Computed values

Crystal	Symmetry	Case	Method	Remark	Result
InGaAlP3	P3m1	-3% biaxial strain parallel to (0001)	RPBE	-	calculated bandgap 1.1 eV
InAuNiSn	P3m1	-	PET-OMat-S (machine-learned potential)	-	minimum optical phonon frequency ω_min at the Γ point (imaginary modes negative) 91.49 cm⁻¹
GaVO4 (gallium orthovanadate)	Cmmm	-	DFT (PBE)	-	conduction-band effective mass 0.72 m_e
HgGeSb2	R3m	-0.8% axial strain in the [0001] direction	r2SCAN+SOC	-	near-Fermi-level density of states (DOS, window half-width ≈ 0.2 eV) 0.261 states/eV per atom
Sc4YN5	R-3m	-	SevenNet-l3i5+D3(BJ) (machine-learned potential)	without LO-TO splitting	highest-frequency Γ mode without LO–TO splitting 676 cm⁻¹
ZrNb2N3	P-62m	on the lattice of TaNb2N3	DFT (PBE)	-	calculated bandgap 0.0 eV
PbNi2O3	Cmmm	-	WC	-	net magnetization 0.1 Bohr magnetons per atom
LaYCo4P4	C2/m	spins ferromagnetic	r2SCAN+rVV10	-	near-Fermi-level density of states (DOS, window half-width ≈ 0.2 eV) 0.344 states/eV per atom; spin polarisation in the vicinity of the Fermi level 6.06 %; largest single-site spin moment (m_max) 0.918 Bohr magnetons